DFT results

| Formula | Case | Theory | Remark | Nuclear quadrupole coupling constant C_Q of ¹⁷O [MHz] |
|---|---|---|---|---|
| am-InGaZnO4 | O atom (bonded to 2 In and 2 Zn; 3.37 Å from the defect) at interstitial H (charge +1; as a hydroxyl; nearest metals Zn at 2.4 Å, Zn at 2.5 Å, Zn at 2.5 Å, In at 2.7 Å and Ga at 2.9 Å) | HSE06 on r2SCAN geometries | such values missed their lab check; a learned potential made the glass | 1.23 |